Simulation summary

crystal & symmetry & system & method & result \\
\hline
As4S5 & P21/m & Ge on As's site & the study of a defect (r2SCAN+rVV10, along one configuration coordinate) & Huang–Rhys parameter S of the defect center 19.4; acceptor emission bandwidth at RT 0.41 eV \\
NbLi$_5$O$_5$ & C2/m, #12 & $\mathrm{N_{O}}$ & the study of a defect (r2SCAN, along one configuration coordinate) & Huang–Rhys parameter S of the defect center 21.1; acceptor emission bandwidth at RT 0.78 eV \\
ordered Hg$_{0.25}$Zn$_{0.75}$S & Pmn2$_1$, #31 & $\mathrm{P_{S}}$ & the study of a defect (r2SCAN, along one configuration coordinate) & Huang–Rhys parameter S of the defect center 6.8; acceptor emission bandwidth at RT 0.26 eV \\
LiCd2Zn2AlS6 & P1 & P on S's site & the study of a defect (r2SCAN+rVV10, along one configuration coordinate) & Huang–Rhys parameter S of the defect center 14.2; acceptor emission bandwidth at RT 0.37 eV \\
ordered Ga$_{0.2}$Al$_{0.8}$As$_{0.5}$P$_{0.5}$ & P-4m2, #115 & $\mathrm{Si_{P}}$ & the study of a defect (r2SCAN, along one configuration coordinate) & Huang–Rhys parameter S of the defect center 3.1; acceptor emission bandwidth at RT 0.21 eV \\
Be$_3$CdSe$_4$ & Pna2$_1$, #33 & $\mathrm{As_{Se}}$ & the study of a defect (r2SCAN+rVV10, along one configuration coordinate) & Huang–Rhys parameter S of the defect center 7.7; acceptor emission bandwidth at RT 0.34 eV \\
GaRbSe$_2$ & C2/c, #15 & $\mathrm{As_{Se}}$ & the study of a defect (r2SCAN, along one configuration coordinate) & Huang–Rhys parameter S of the defect center 25.3 \\
BaPdSe$_2$O$_6$ & C2/c, #15 & $\mathrm{As_{Se}}$ & the study of a defect (r2SCAN, along one configuration coordinate) & Huang–Rhys parameter S of the defect center 13.8; acceptor emission bandwidth at RT 0.54 eV \\
Al$_2$Zn$_2$Se$_5$ & Cmc2$_1$, #36 & $\mathrm{As_{Se}}$ & the study of a defect (r2SCAN, along one configuration coordinate) & Huang–Rhys parameter S of the defect center 10.0; acceptor emission bandwidth at RT 0.36 eV \\